Calculated properties

CuAu-ordered GaInP2 (P-4m2) (+1.5% uniaxial strain along [110], other dimensions held) was studied in PET-OMat-S (machine-learned potential), where its energy relative to the unstrained cell equals 1.654 meV/atom and its uniaxial stress, positive in tension equals 1.477 GPa.
Li2PtF6 (lithium hexafluoroplatinate(IV)) (P42/mnm) (+3% biaxial strain in the (001) plane) was studied in PBEsol, where its energy relative to the unstrained cell equals 4.414 meV/atom and its mean in-plane stress, positive in tension equals 2.741 GPa.
InSb (indium antimonide) (+2% uniaxial strain along [001]) was studied in PET-OMat-S (machine-learned potential), where its energy relative to the unstrained cell equals 1.271 meV/atom and its uniaxial stress, positive in tension equals 0.558 GPa.
calcite-type iron carbonate (+0.8% biaxial strain in the (0001) plane) was studied in SevenNet-l3i5 (machine-learned potential), where its energy relative to the unstrained cell equals 0.900 meV/atom and its mean in-plane stress, positive in tension equals 1.766 GPa.
Within rev-vdW-DF2, ZrSe3 (zirconium triselenide) (P21/m) (+1.5% uniaxial strain along [100], other dimensions held) is found to have an energy relative to the unstrained cell of 1.324 meV/atom and a uniaxial stress, positive in tension of 1.325 GPa.
KLaTi2O6 (P4/mmm) (-2% biaxial strain in the (001) plane) was studied in PET-OMAD-S (machine-learned potential), where its energy relative to the unstrained cell equals 7.793 meV/atom and its mean in-plane stress, positive in tension equals -6.962 GPa.
Within PBE, Ti2HfC3 (C2/m) (-1% uniaxial strain along [100]) is found to have an energy relative to the unstrained cell of 1.584 meV/atom and a uniaxial stress, positive in tension of -4.039 GPa.
spinel cadmium aluminate (-1.6% uniaxial strain along [001]) was studied in LDA, where its energy relative to the unstrained cell equals 0.921 meV/atom and its uniaxial stress, positive in tension equals -1.776 GPa.
Pt6MoNb (P-6m2) (+1% uniaxial strain along [0001]) was studied in PET-OMat-S (machine-learned potential), where its energy relative to the unstrained cell equals 1.400 meV/atom and its uniaxial stress, positive in tension equals 2.808 GPa.
Mn2Fe2Co (Cm) (+1.2% biaxial strain in the (001) plane) was studied in SevenNet-l3i5 (machine-learned potential), where its energy relative to the unstrained cell equals 1.460 meV/atom and its mean in-plane stress, positive in tension equals 1.676 GPa.
Within CHGNet 0.3.0+D3(BJ) (machine-learned potential), a sheet of WMoS4 (-1.5% biaxial strain in its plane) is found to have an energy relative to the unstrained cell of 5.724 meV/atom and a mean in-plane stress, positive in tension of -2.274 N/m.
Ga3In2As5 (Imm2) (-0.8% biaxial strain in the (001) plane) was studied in PET-OMAD-S (machine-learned potential), where its energy relative to the unstrained cell equals 0.840 meV/atom and its mean in-plane stress, positive in tension equals -0.675 GPa.
Within SevenNet-0+D3(BJ) (machine-learned potential), GeSi2N4 (Pm) (-3% uniaxial strain along [001], other dimensions held) is found to have an energy relative to the unstrained cell of 11.23 meV/atom and a uniaxial stress, positive in tension of -10.93 GPa.
Within PET-MAD-S 1.6 (machine-learned potential), Al4PAs3 (R3m) (+1.5% biaxial strain in the (0001) plane) is found to have an energy relative to the unstrained cell of 5.135 meV/atom and a mean in-plane stress, positive in tension of 2.350 GPa.
AlGa3As4 (P-4m2) (+2% biaxial strain in the (001) plane, other dimensions held) was studied in r2SCAN+D3(BJ), where its energy relative to the unstrained cell equals 9.338 meV/atom and its mean in-plane stress, positive in tension equals 3.181 GPa.
Cd3Cu2P10 (R3m) (+0.5% uniaxial strain along [1-100]) was studied in PET-OMat-S (machine-learned potential), where its energy relative to the unstrained cell equals 0.191 meV/atom and its uniaxial stress, positive in tension equals 0.595 GPa.
Within PET-OMat-S (machine-learned potential), InGa2N3 (P63mc) (+1% uniaxial strain along [11-20]) is found to have an energy relative to the unstrained cell of 0.923 meV/atom and a uniaxial stress, positive in tension of 2.201 GPa.
AlB4N4P (R3m) (-0.75% biaxial strain in the (0001) plane) was studied in MACE-MPA-0 (machine-learned potential), where its energy relative to the unstrained cell equals 1.344 meV/atom and its mean in-plane stress, positive in tension equals -3.628 GPa.
Within MACE-MPA-0+D3(BJ) (machine-learned potential), W4S5Te3 (Cm) (-1.2% biaxial strain in the (100) plane) is found to have an energy relative to the unstrained cell of 3.849 meV/atom and a mean in-plane stress, positive in tension of -2.565 GPa.
Within MACE-MPA-0 (machine-learned potential), MnFeSSe (R3m) (+2.4% biaxial strain in the (10-10) plane, other dimensions held) is found to have an energy relative to the unstrained cell of 9.452 meV/atom and a mean in-plane stress, positive in tension of 3.500 GPa.
Within PBE, a sheet of V2O5 (-1.2% uniaxial strain along a shortest lattice vector) is found to have an energy relative to the unstrained cell of 0.764 meV/atom and a uniaxial stress, positive in tension of -0.641 N/m.
tetragonal barium titanate (+2% biaxial strain in the (110) plane) was studied in BLYP (remark: doubtful: it relaxed to a cell whose proportions differ from the given one's by over 8%), where its energy relative to the unstrained cell equals 6.070 meV/atom and its mean in-plane stress, positive in tension equals 3.486 GPa.
Within SevenNet-l3i5 (machine-learned potential), AlGaIn2O6 (Cm) (-3.6% biaxial strain in the (100) plane) is found to have an energy relative to the unstrained cell of 18.04 meV/atom and a mean in-plane stress, positive in tension of -6.661 GPa.
Within LDA, stannite-type CZTS (+1.6% uniaxial strain along [001], other dimensions held) is found to have an energy relative to the unstrained cell of 1.830 meV/atom and a uniaxial stress, positive in tension of 1.843 GPa.